Calculated properties

* zinc-blende Sn$_{0.5}$Ge$_{0.5}$, tin 3d core state, reference: white tin, in space group 141: r2SCAN binding energy with respect to E$_F$ 485.31 eV, core-level shift 0.41 eV, initial-state contribution to the core-level shift 0.14 eV, final-state contribution to the core-level shift 0.27 eV
* HfAl$_4$C$_4$ (space group P$\bar{3}$m1), aluminum 2p core state, reference: aluminium, in space group 225: r2SCAN binding energy with respect to E$_F$ 72.11 eV, core-level shift -0.59 eV, initial-state contribution to the core-level shift -1.55 eV, final-state contribution to the core-level shift 0.96 eV